DFT results

Formula & Space group & System & Theory & Average volume per atom [A^3/atom] \\
\hline
BN₀.₉₆₉As₀.₀₃₁ & F4̄3m, #216 & random mixed crystal & r2SCAN & 6.1 \\
LaTi0.25Cr0.75O3 & Pnma & random alloy & r2SCAN+U & 12.0 \\